First-principles data

AlGa4InAs2N4 in P1 was studied in PET-MAD-S 1.6 (machine-learned potential), where its shear modulus (Hill average) equals 67.59 GPa, its Young's modulus (Hill average) equals 172.9 GPa, its highest zone-centre vibration of the computed cell equals 697.1 cm⁻¹, its energy of mixing from InGa4AlN6 and InGa4AlAs6 in the P3 structure equals 159.4 meV/atom, its Poisson's ratio (Hill average) equals 0.279 and its longitudinal speed of sound in a polycrystal equals 6.141 km/s.
Al(Ni) in NiMgSi in P4/nmm (1/8 substitution) was studied in DFT-LDA, where its density of states within about 0.4 eV of the Fermi level equals 0.458 states/eV per atom.
Within r2SCAN meta-GGA, a neutral Ga vacancy (site 4 of 6) in Ga6Al2N7P in P3m1 (48-atom cell, from the pure elements) (remark: doubtful: a reported test of magnetic order or of stability may not show what is said of it) is found to have a formation energy of 4.80 eV.
a (110)-oriented Cu7Ag2 surface in I4/mmm (7.7 Å thick film) was studied in HSE06 hybrid DFT, where its work function equals 4.33 eV.
Al(Ga) in Ga2Ni3La2 in P21/m (1/8 substitution) was studied in DFT-LDA, where its density of states within about 0.4 eV of the Fermi level equals 0.679 states/eV per atom.
Within HSE12s, SnV7 in I4/mmm is found to have a density of states within about 0.4 eV of the Fermi level of 0.774 states/eV per atom.
Ga substituting for Sn (next to 3 S and 3 Te) in Pb4Sn2S3Te3 in P3m1 (1 in 6) was studied in HSE06 hybrid DFT (remark: doubtful), where its net spin moment of the cell equals 0.499 μB and its largest spin moment on one atom equals 0.022 μB.
V(Fe)⁰ in GaFeMn2C in P4/mmm (30-atom simulation cell, with respect to the elemental phases) was studied in HSE06 hybrid DFT (remark: doubtful: it includes the strain energy of another functional's geometry), where its formation energy equals 1.06 eV.
IrCo5 in P-62m was studied in DFT (PBEsol), where its lattice constant a equals 4.346 Å, its lattice constant c equals 4.057 Å, its density equals 12.18 g/cm³, its mean distance to the nearest neighbour equals 2.485 Å and its shortest distance between two atoms equals 2.479 Å.
Within rSCAN, Sn2CaO3 in Pnma is found to have a theoretical widest gap near the Fermi level of 1.696 eV and a theoretical gap between filled and empty levels of 1.696 eV.
Within PET-OMAD-S (machine-learned potential), AuAgLa4Si4 in Cm is found to have a volume of 23.0 Å³/atom.
N substituting for O (3-fold site) in BaHfV2O8 in P-3m1 (12.5% N) was studied in WC, where its net spin moment of the cell equals 1 μB and its largest spin moment on one atom equals 0.473 μB.
Within HSE06+D3(BJ), a 2D sheet of Nb2Se3 in P3m1 (layer count 1) (remark: doubtful) is found to have a work function of 5.31 eV.
Within MS1, Va(Fe)⁰ in FeVTa6 in I4/mmm (32-atom simulation cell, with respect to the elemental phases) (remark: doubtful: it includes the strain energy of another functional's geometry) is found to have a formation energy of 3.32 eV.
Si(Ge) (site 1 of 2) in GeS2 in Fdd2 (1/12 substitution) was studied in N12 (remark: doubtful: it includes the strain energy of another functional's geometry), where its substitution energy equals -0.93 eV.
Li(Ag) (next to 8 Ag and 4 Zn) in ZnAg4 in C2/m (1/28 substitution) was studied in r2SCAN meta-GGA, where its density of states within about 0.4 eV of the Fermi level equals 0.255 states/eV per atom.